compound	space group	method	formation energy [eV/atom]
NaCu4S4	P-3m1	r2SCAN meta-GGA	-0.5
MgV3O6	R3	r²SCAN+rVV10	-2.8
LaOI	P4/nmm	vdW-DF-cx	-2.9
BaNiC2	P4/nmm	r²SCAN+rVV10	-0.1